Within DFT (r2SCAN), N substituting for O (N_O) (site 6 of 8) in HfTi2GeO8 (Pmm2) (on 1 of 32 sublattice sites) is found to have an energy of substitution of 4.64 eV.
A (101) surface slab of La-Pd-Ga compound La2PdGa10 (film thickness ~13 Å, plane indexed on the ordered lattice, Al replacing the outermost Ga atoms) was studied in DFT (r2SCAN), where its density of states N(E) averaged over approximately E_F ± 0.2 eV equals 0.301 states/eV per atom.
Within HSE12s, the (110) surface of Ag2Cu3F8 (C2/m) (5.1 Å film) is found to have a theoretical bandgap of 4.57 eV.
A neutral As interstitial in InAl7P4As4 (Pm) (32-atom cell, from the pure elements) was studied in DFT-PBEsol, where its energy of formation equals 2.83 eV.
A 2D form of ordered Cd0.5Hg0.5Te (P21/c) (layer count 3) was studied in HSE06+D3(BJ), where its ionisation energy equals 5.68 eV.
the V-Co-Pd compound V2CoPd (P4/mmm) was studied in hybrid DFT (HSE06), where its theoretical bandgap equals 0.00 eV.
Zn substituting for Al in Sr2FeAlO6 (P4/mmm) (1 in 4) was studied in PBEsol+DMFT, where its largest screened d-shell local moment in the paramagnetic phase equals 3.036 μ_B and its largest instantaneous d-shell magnetic moment equals 3.286 μ_B.
Within SevenNet-0 (machine-learned potential), the (010) surface of C54 TiGe2 (Fddd) (10.7 Å film) is found to have a surface energy per unit area of 0.79 J/m^2.
Hf2Ti3CN4(110) surface (I4mm) (8.7 Å slab) was studied in DFT-PBEsol, where its surface energy per unit area equals 1.53 J/m^2.
Within hybrid DFT (HSE06), CsRbSb2S4(100) surface (C2) (7.9 Å slab) is found to have a theoretical E_g (direct) of 2.805 eV.
A neutral Mg monovacancy (V_Mg) in Mg-Hf-Zr compound Mg2Hf2Zr (I4/mmm) (25-atom cell, μ_i = μ_i(pure element)) was studied in MS-B86bl (remark: doubtful: it includes the strain energy of another functional's geometry), where its energy of formation equals 1.43 eV.
B substituting for Si (B_Si) (next to 2 Ge and 2 Si) in ordered Sn0.1Ge0.3Si0.6 (I-4m2) (on 1 of 30 sublattice sites) was studied in DFT-PBEsol (remark: doubtful), where its energy of substitution equals 0.71 eV.